Simulation summary

When a C atom (in C3H9Si; bonded to 3 H and Si; one of 3 alike) of reacted SiMe3Cl (split into C3H9Si (on O) and Cl (on Al)) on bare amorphous Al$_2$O$_3$ substrate (adsorbed at a surface density of 0.90 × 10¹⁴ per cm²) is calculated with HSE06 ΔSCF on r²SCAN+rVV10 geometries (remark: its lab check passed, but had no case like this; one small patch, and a learned potential made the glass; other products may be lower), the BE(C 1s) relative to E$_{vac}$ of the surface prior to adsorption (single-line experimental calibration) is 289.67 eV. We ran hybrid DFT (HSE06) on $\mathrm{Au_{C}}$ in diamond (carbon) (charge +2, spin 1/2, about C3v symmetry, nucleus: C with 3 C at 1.48 to 1.51 Å and 1 Au at 1.90 Å, 3.16 Å from the atom with the most spin, mean of 3 alike) and found that its ¹³C hyperfine tensor eigenvalue with the smallest absolute value is -1.66 MHz, its middle principal component of the carbon-13 HFC tensor (ordered by magnitude) is -2.01 MHz, its largest-magnitude principal value of the ¹³C hyperfine tensor is 13.8 MHz and its core-polarization contribution to the ¹³C isotropic hyperfine coupling constant is -5.51 MHz. When a rutile TiO$_2$ supercell (16 formula units) with 2 In and 1 Mo substituting for Ti atoms (most stable arrangement identified, P1 cell fully relaxed at 0 GPa) is calculated with r²SCAN+rVV10 (remark: not checked against measurements; the rutile cell can't hold a distortion that may lower it), the average length of the bonds to titanium is 1.946 Å, the length of the shortest bond to any titanium atom is 1.833 Å, the ECN of Ti is 5.7, the greatest distance of any Ti atom from its ideal site is 0.19 Å, the average length of the bonds to indium is 2.127 Å and the length of the shortest bond to any indium atom is 2.101 Å. We ran DFT (r2SCAN) on a free-standing 2.93 nm thick (001) film of TaAs (I41md) (20 atomic layers, unlike faces with the top one Ta-terminated, 300 K, current along the less conductive in-plane <100> axis, by projection on atomic spheres) (remark: magnetic here, unlike the bulk, perhaps spuriously) and found that its relative contribution of atomic layer 1 from the top (tantalum) to the ballistic conductance is 20.2 %, its relative contribution of atomic layer 2 from the top (arsenic) to the ballistic conductance is 2.1 %, its relative contribution of atomic layer 3 from the top (tantalum) to the ballistic conductance is 12.5 %, its relative contribution of atomic layer 4 from the top (arsenic) to the ballistic conductance is 1.4 %, its relative contribution of atomic layer 5 from the top (tantalum) to the ballistic conductance is 9.2 % and its relative contribution of atomic layer 6 from the top (arsenic) to the ballistic conductance is 1.1 %. We ran HSE06 on r²SCAN+rVV10 geometries on the polar Pca2₁ phase of ZrO$_2$ with 3.12 cat.% Si and 3.12 cat.% Sn (zero external stress, single Zr$_{30}$SiSnO$_{64}$ SQS cell, lowest-lying free (unconstrained) switching path found, 32-f.u. cell) and found that its calculated VBM–CBM gap (at the transition state) is 5.4 eV. When the reaction Zn* + 2 F* + 2 NMe3(g) → Zn vacancy + ZnF2(NMe3)2(g) at a top Zn atom (originally bonded to 5 F) on ZnF2(110) (1.65 nm² cell) is calculated with r²SCAN+rVV10 (remark: not checked against measurements), the overall energy of reaction per atom etched is 1.81 eV. When the $\mathrm{B_{Ga}}$–$\mathrm{Ga_{As}}$ complex in gallium arsenide (charge +1, spin 1/2, about Cs symmetry, nucleus: As with 4 Ga at 2.44 to 2.47 Å, 4.04 Å from the atom with the most spin, mean of 2 alike) is calculated with DD-PBE0 on HSE06 geometries (remark: probably depends on the cell's size; the isotropic part lacks core polarization), the ⁷⁵As isotropic hfcc is 34.3 MHz and the ⁷⁵As dipolar hyperfine coupling A$_{dip}$ (A∥ = A$_{iso}$ + 2A_dip) is 25.4 MHz. When a Zn atom (neighbours O at 1.86, 1.92, 2.05 and 2.28 Å; nearest metal Ga at 2.73 Å; 1.53 Å from the defect) at an O vacancy (charge +2; the missing O was bonded to 2 Ga and 1 Zn; nearest metals Zn at 1.5 Å, Ga at 2.1 Å, Ga at 2.9 Å, Zn at 3.1 Å and Ga at 3.3 Å) in amorphous Ga-Zn oxide (Ga:Zn = 1:1) is calculated with LAK ΔSCF on r²SCAN geometries (remark: not checked against measurements; a learned potential made the glass; includes a lasting rearrangement of the glass; without the cell's charged background, about 0.2 eV higher per unit of positive charge), the E$_B$(Zn 2p) − ⟨E$_B$(Zn 2p, defect-free film)⟩ is 0.56 eV. When Zn_Hf defect near the interface between amorphous HfO$_2$ and the amorphous In$_3$GaZn$_2$O$_8$ beneath it (6-coordinated site (all O) in amorphous HfO$_2$, 5.8 Å away from interface 2) is calculated with DFT (r2SCAN) (remark: one site in one model; a metastable level in HSE06; involves a charge at which the stack's own anions bond to each other; the same calculation in HSE06 missed its lab check), the (0/-1) charge transition level above the VBM of amorphous In$_3$GaZn$_2$O$_8$ is 0.34 eV. We ran rev-vdW-DF2 on an ordered monolayer of the amine C12H27N (R-NH2 → RNH2*, R = dodecyl) on unpassivated tetragonal W$_2$N(001) slab with the β-Mo$_2$N structure (remark: this kind of calculation missed its lab check) and found that its molecular surface concentration (3.64 or 5.46, whichever has the lower energy per molecule) is 3.64 molecules/nm². When $\mathrm{Fe_{i}}$ diffusion in zircon-type hafnium silicate (path: the lowest for long-range travel along one line, charge +3) is calculated with DFT (PBEsol) (remark: the supercell may bias an open shell's anisotropy; not checked against measurements), the lowest eigenvalue of the saddle-point elastic dipole tensor relative to the orientation-averaged ground state (positive for lattice expansion) is -2.2 eV, the middle eigenvalue of ΔP = P$_{saddle}$ − ⟨P$_{ground}$ state⟩, with ⟨ ⟩ the average over orientations (positive for lattice expansion) is 1.3 eV and the largest principal value of the saddle-point elastic dipole tensor relative to the orientationally averaged ground-state dipole tensor (positive for lattice expansion) is 3.4 eV. We ran hybrid DFT (HSE06) on a single Ni atom adsorbed on the Se side of free-standing 2H Janus WSSe monolayer (remark: not checked against measurements) and found that its binding energy of the free neutral atom to the sheet (positive if bound) is 1.24 eV.